monoclinic La8Bi3As3 [C2] by r2SCAN+rVV10 → mean Bader effective charge Q_B of La 1.28 e, mean Bader effective charge Q_B of Bi -1.61 e, mean Bader effective charge Q_B of As -1.80 e
Sr6YAl(BO3)6 [R-3] by r²SCAN → mean Bader effective charge Q_B of Sr 1.65 e, mean Bader effective charge Q_B of Y 2.29 e, mean Bader effective charge Q_B of Al 2.61 e, mean Bader effective charge Q_B of B 2.39 e, mean Bader effective charge Q_B of O -1.62 e